DFT results

PBEsol ΔSCF on r2SCAN+rVV10 geometries gives a surface Mg atom (bonded to 5 O, and to O of the adsorbate; 0.1 Å above the adsorbate-free surface's top heavy atom) beside intact adsorbed MeOH on clean (100) surface of MgO (coverage 0.71 per nm²) (remark: its calibration, in a metal, may not carry over) a Mg 2p3/2 BE (vs. E_vac of the adsorbate-free surface, one-point calibration to experiment) of 53.59 eV.
r2SCAN ΔSCF on r2SCAN+rVV10 geometries predicts that a Mg atom (in C5H5Mg; bonded to 5 C, and to Si of the surface) of the adsorbed product of the step Si-H* + MgCp2 → Si-Mg(C5H5)* + CpH on Si(100)-(2×1), with one H on each dimer atom (coverage 0.85 per nm²) (remark: its lab check passed, but had no case like this; its calibration, in a metal, may not carry over; the product may have lower forms) has a Mg 2p3/2 BE (vs. E_vac of the adsorbate-free surface, one-point calibration to experiment) of 55.37 eV.
HSE06 ΔSCF on r2SCAN+rVV10 geometries gives a Mg atom (in Cl3HfMgO; bonded to O, and to 4 O of the surface) of the adsorbed product of the step Mg-O-H* + HfCl4 → Mg-O-HfCl3* + HCl (earlier: MgCp2 binds at O-H and loses Cp as CpH, then H2O replaces the grafted group's Cp with OH, releasing CpH) on α-cristobalite SiO₂(101) surface with 4.9 single silanol groups per nm² (coverage 0.61 per nm²) (remark: its lab check passed, but had no case like this; its calibration, in a metal, may not carry over; the product may have lower forms) a Mg 2p3/2 BE (vs. E_vac of the adsorbate-free surface, one-point calibration to experiment) of 56.64 eV.
r2SCAN ΔSCF on r2SCAN+rVV10 geometries gives a Mg atom (bonded to 4 C, and to 2 Ru of the surface) of intact adsorbed MgCp2 on clean (110) surface of RuAl (coverage 1.00 per nm²) (remark: its lab check passed, but had no case like this; partly dissociated, with a bond stretched by over 18%; its calibration, in a metal, may not carry over; at best metastable, as a reacted form is lower) a Mg 2p3/2 binding energy (referenced to the Fermi level, calibrated to one measured line) of 50.24 eV.
HSE06 ΔSCF on r2SCAN+rVV10 geometries predicts that a Mg atom (bonded to 2 C, and to 2 O of the surface) of intact adsorbed MgCp2 on bare a-InGaZnO₄ surface (coverage 0.86 per nm²) (remark: its lab check passed, but had no case like this; one small patch, and a learned potential made the glass; partly dissociated, with a bond stretched by over 18%; its calibration, in a metal, may not carry over; at best metastable, as a reacted form is lower) has a Mg 2p3/2 BE (vs. E_vac of the adsorbate-free surface, one-point calibration to experiment) of 56.30 eV.